First-principles data

Calculations on Mo(CO)6 adsorbed on a full inhibitor layer of bis(dimethylamino)dimethylsilane (bound by SiMe2(NMe2)2 + H* → SiC4H12N* + C2H7N; 2.1 per nm²) on amorphous SiO2 with 4.1 OH per nm² (1.45 nm² cell) with r²SCAN+rVV10 (remark: not checked against measurements; one patch of a glass that a learned potential made; the slab has a lower form) yield an energy change on adsorption of the intact molecule (negative if bound) of -0.55 eV.
With optB88-vdW//rev-vdW-DF2, we obtain for atomic Cl adlayer on Hf/N-terminated HfN(100) (1.03 nm² cell) (remark: not checked against measurements; the program warned about an electronic state) an E_form per adsorbate (mean, 8.8 nm⁻², Cl2(g) reference) of -3.05 eV, an E_form per adsorbate (mean, 9.7 nm⁻², Cl2(g) reference) of -2.88 eV and an E_form per adsorbate (mean, 10.7 nm⁻², Cl2(g) reference) of -2.62 eV.